Simulation summary

| Compound | Symmetry | System | Theory | Remark | Result |
|---|---|---|---|---|---|
| ruthenium vacancy on the Ru/Si-terminated (211) face of RuSi in the CsCl structure | - | unreconstructed | r2SCAN | this method missed its lab check on pure metals' adatoms; may include the magnetism of the slab's underside; uses lower magnetic states in which it wasn't relaxed; this ideal face wouldn't be stable in equilibrium | Em∥, migration barrier in the [01-1] direction 2.07 eV |
| reaction Co(CH2CHCH2)(CO)3* → Co(CH2CHCH2)(CO)2* + CO* on Co/Si-terminated CoSi(100) precovered with 3.8 CO per nm² | - | slab cell with a surface area of 1.56 nm² | harmonic transition-state theory on optB88-vdW//rev-vdW-DF2 | the same calculation in rev-vdW-DF2 missed its lab check on clean surfaces' barriers; the barrier may be too high, as the path starts above the reactants' lowest state; an earlier saddle may be higher | log10(kf/s⁻¹) at 200 °C 9.4; log10(kf/s⁻¹) at 300 °C 10.3; log10(kf/s⁻¹) at 400 °C 10.9; log10(reaction probability per collision from the gas) at 300 °C, site blocking by the layer ignored 0.0 |
| hydroxylated m-HfO₂(001) at a bridging OH coverage of 7.6 nm⁻² | - | surface Hf atom (bonded to 6 O, and to O of the adsorbate; 1.1 Å below the adsorbate-free surface's top heavy atom) beside the adsorbed product of the step O-Hf(NEtMe)3* + H2O → O-Hf(NEtMe)2(OH)* + HNEtMe (earlier: Hf(NEtMe)4 binds at O-H and loses NEtMe as HNEtMe), adsorbed at an areal density of 0.95/nm² | PBEsol ΔSCF on r2SCAN+rVV10 geometries | its lab check passed, but had no case like this; its calibration, in a metal, may not carry over; the product may have lower forms; less sure for a transition metal in a compound | Hf 4f7/2 core-level binding energy (CLBE, from the surface's pre-adsorption vacuum level, aligned to one measured peak) 20.91 eV |
| single W adatom on a 2-ML pseudomorphic Nb film on W(110) | - | - | transition-state theory on r2SCAN+rVV10 | not checked against measurements; the added element's arrangement is assumed | surface-diffusion hop rate per path, lowest-barrier direction, 25 °C 720000 s⁻¹; surface-diffusion hop rate per path, lowest-barrier direction, 100 °C 1.3e+07 s⁻¹; surface-diffusion hop rate per path, lowest-barrier direction, 250 °C 3.6e+08 s⁻¹; surface-diffusion hop rate per path, lowest-barrier direction, 400 °C 2.3e+09 s⁻¹ |
| Ta | Im-3m | free-standing 0.7 nm thick (110) film, 3 atomic layers, 300 K, current along [1-1-1] | PBEsol + non-self-consistent spin-orbit coupling on rescaled r2SCAN geometries | not checked against measurements | ballistic-limit G/W (chemical potential shift Δμ = -0.2 eV) 13.3 G₀/nm; ballistic-limit G/W (chemical potential shift Δμ = -0.1 eV) 12.4 G₀/nm; ballistic-limit G/W (chemical potential shift Δμ = +0.1 eV) 13.0 G₀/nm; ballistic-limit G/W (chemical potential shift Δμ = +0.2 eV) 12.8 G₀/nm |
| clean RuAl(110) surface | - | O atom (bonded to H and C, and to Ru of the surface) of intact adsorbed CF3COOH, adsorbed at an areal density of 1.00/nm² | r2SCAN ΔSCF on r2SCAN+rVV10 geometries | its lab check passed, but had no case like this | O 1s binding energy (referenced to the Fermi level, calibrated to one measured line) 533.40 eV |
| layered hexagonal GaN (layers constrained to be planar) co-doped with 2.08% Mg on the cation sublattice and 2.08% O on the anion sublattice | - | 0 GPa, Ga₄₇MgN₄₇O quasirandom supercell, single configuration | r2SCAN+rVV10 | not checked against measurements | unit-cell edge length a 3.305 angstrom; c-axis lattice parameter 4.696 angstrom |
| amorphous Al₂O₃ with 7.2 OH groups/nm² | - | Si atom (bonded to N and 3 C) of intact adsorbed trimethyl(pyrrolidino)silane, adsorbed at an areal density of 0.90/nm² | PBEsol ΔSCF on r2SCAN+rVV10 geometries | its lab check passed, but had no case like this; one small patch, and a learned potential made the glass; the surface is metastable, as it has a lower form; a bond of the surface opens | Si 2p3/2 core-level binding energy (CLBE, from the surface's pre-adsorption vacuum level, aligned to one measured peak) 106.36 eV |
| Pt | Fm-3m | Zn_Pt at the 60° 1/2⟨110⟩ dislocation, 1/2⟨110⟩(111) slip system, dislocation line along ⟨110⟩, one defect every 8.3 Å along the dislocation | r2SCAN on PBEsol geometries | this method missed its lab check in other metals; only the best place tried, as it's hardly bound or is repelled | segregation energy to the dislocation, sign chosen so that positive means attraction -0.02 eV |
| amorphous InGaZnO_x (In/Ga/Zn molar ratio 1/2/1) | - | Ga atom (bonded to 4 O at 1.82 to 1.89 Å) (the lower in coupling of 2 such), pristine, quenched model 2 | LAK on r2SCAN geometries | such values missed their lab check; a learned potential made the glass | ⁷¹Ga C_Q -13.1 MHz |
| tetragonal (P42/nmc) Hf₀.₅Zr₀.₅O₂ doped with 9.38 at.% Ge (cation basis) | - | 0 GPa, Zr₁₅Hf₁₄Ge₃O₆₄ quasirandom supercell, single configuration | HSE06 on r2SCAN+rVV10 geometries | the same calculation in r2SCAN+rVV10 missed its lab check | ΔE vs. Pca2_1 -18.9 meV per formula unit |
| the reaction CH3CH(CH3)O* + N2H4* → CH3CH(CH3)OH* + NH2NH* on N/Ti-terminated TiN(100) | - | - | harmonic transition-state theory on r2SCAN+rVV10//rev-vdW-DF2 | the same calculation in rev-vdW-DF2 missed its lab check on barriers; a lower minimum lies just before the saddle | log10 k_fwd (s⁻¹ per site, unit coverages) at 200 °C 6.9; log10 k_fwd (s⁻¹ per site, unit coverages) at 300 °C 8.2; log10 k_fwd (s⁻¹ per site, unit coverages) at 400 °C 9.1 |
| Si(100)-(2×1), with one OH and one H on each dimer, and every OH on the same side of the row | - | etch step (*Si)2(*SiH)Si(OH) + HCl(g) → (*Si)2SiCl(OH) + *SiH2 (HCl breaking the Si-Si dimer bond), 1.18 nm² cell | rev-vdW-DF2//r2SCAN+rVV10 | r2SCAN+rVV10 missed its lab check on barriers | activation barrier relative to the adsorbed state 0.96 eV; TS energy relative to separated reactants 0.45 eV; backward reaction barrier 1.31 eV |
| a-GaZnO (Ga:Zn = 5:1) | - | Ga atom (bonded to 4 O; 3.57 Å from the defect) at interstitial H (charge +1; as a hydroxyl; nearest metals Ga at 2.3 Å, Ga at 2.4 Å, Zn at 2.4 Å, Ga at 2.7 Å and Ga at 2.8 Å) | LAK on r2SCAN geometries | such values missed their lab check; a learned potential made the glass; the sign means little, as η is near 1 | ⁷¹Ga C_Q -13.2 MHz |
| HfSi₂ | Cmcm | [100](010) slip, interplanar spacing at the slip plane 1.55 Å, lattice parameters c < a < b | LDA on r2SCAN geometries | not checked against measurements | unstable stacking-fault energy, relaxed only along the normal 2111 mJ/m² |
| aqueous conversion of [La(HO2)2(H2O)5]⁺ (distorted tricapped trigonal prismatic, singlet, ligand bound by 2 O and 2 OH, protonated at coordinated O ×2) to [La(HO2)2(H2O)6]⁺ (capped square antiprismatic, singlet, ligand bound by 2 O and 1 OH, protonated at O and coordinated O) | - | balanced by liquid water; ligand, in any protonation state: peroxide | PBE0-D3(BJ)/SMD//B3LYP-D4 with no outer waters | not checked against measurements | standard-state Gibbs free energy change (25 °C) 18.6 kJ mol⁻¹ |
| wurtzite GaN | - | silicon-on-nitrogen substitution (Si(N)), charge 0, Cs but nearly C3v symmetry, atom: the defect's Si, with 4 Ga as neighbours | r2SCAN | - | Einstein frequency along the stiffest axis (all other atoms fixed) 454 cm⁻¹; Einstein wavenumber along the intermediate principal axis (all other atoms fixed) 414 cm⁻¹; lowest vibrational wavenumber from the single-atom partial Hessian (all other atoms frozen) 373 cm⁻¹ |
| Cu | Fm-3m | pair of substitutional chlorine atoms on the Cu sublattice, cell with 108 lattice sites, actual separation 2.91 Å, nominal site separation 2.53 Å, 2 mutual host neighbours | r2SCAN | this method missed its lab check on indium's pairs in Cu and Ag; the interaction reaches far, so further shells and periodic images may matter | pair binding energy (positive when binding is favorable) 0.647 eV |
| β-Si₃N₄(0001) termination carrying 6.0 NH₂ + 6.0 NH per nm² | - | F atom (bonded to C; 1.7 Å above the adsorbate-free surface's top heavy atom; one of 3 alike) of intact adsorbed hexafluoroacetylacetone (enol), adsorbed at an areal density of 0.67/nm² | r2SCAN ΔSCF on r2SCAN+rVV10 geometries | its lab check passed, but had no case like this; at best metastable, as a reacted form is lower | F 1s core-level binding energy (CLBE, from the surface's pre-adsorption vacuum level, aligned to one measured peak) 691.80 eV |
| 4H-SiC | P63mc | Bi on Si's site, on the 2b site with 4 C neighbours at a mean 1.89 Å, with the pure elements as reservoirs | HSE06 | a lower state may be missing; not checked against measurements | formation energy with the Fermi level at midgap 5.50 eV; preferred defect charge q with the electron chemical potential at mid-gap 1 e; formation energy at the VBM for charge state +1 3.94 eV |
| adsorbed SiHF₂ on Si-terminated CoSi₂(111) | - | - | rev-vdW-DF2 | this method missed its lab check | formation energy w.r.t. HF(g) + SiH₄(g) + H₂(g) -3.32 eV |
| an O vacancy near the interface of monoclinic HfO2(001) on amorphous SiO2 | - | 0.6 Å into the amorphous SiO2 from interface 1, total charge 0, reaction: the O vacancy + H2 → 2 H on its cations | r2SCAN+rVV10 | one path at one site in one model; a lower spin state wasn't relaxed; not checked against measurements | ΔETS vs. neutral site + H₂(g) 1.94 eV |
| the gas-phase reaction GaMe2(NHMe) → GaHMe2 + HN=CH2 | - | - | ωB97M-V//PBE0-D3(BJ) | not checked against measurements | reaction enthalpy at 298 K 154.4 kJ mol⁻¹; ΔG_rxn at 298 K and 1 bar 108 kJ mol⁻¹; ΔG_rxn at 500 K and 1 bar 76 kJ mol⁻¹; ΔG_rxn at 700 K and 1 bar 45 kJ mol⁻¹ |
| PdAl | P2₁3 | paired Pd and Al vacancies | RPBE + transition-state theory with r2SCAN vibrations | the same calculation in r2SCAN missed its lab check on diffusion in compounds | base-10 logarithm of the defect diffusivity in cm²/s at 300 °C -9.3 |